{"compound": "α-cristobalite SiO2(101) with 4.9 single silanols per nm²", "system": "band of the Mo-O stretch of O bonded to Mo and Si (mixed with the Si-O stretch of O bonded to Mo and Si; one mode per cell) at the reacting site after the step O-MoCl4* + AlMe3 → O-MoMeCl3* + AlMe2Cl (earlier: MoCl5 binds at O-H and loses Cl as HCl), 1.6 nm² cell", "method": "r2SCAN+rVV10", "remark": "such values missed their lab check in r2SCAN+rVV10; the product may have lower forms", "harmonic wavenumber [cm-1]": 981, "harmonic wavenumber with D in place of H [cm-1]": 982}